DFT results

MnWO4 in Cm by BEEF-vdW -> formation energy -1.96 eV per atom [measured: MnWO4 (P2/c): formation enthalpy = -1305.4 kJ/mol (298 K)]
YIn2N3 in Cmc2_1 by r2SCAN meta-GGA -> density 6.09 g/cm³, energy above competing phases 89 meV/atom, cohesive energy 4.51 eV/atom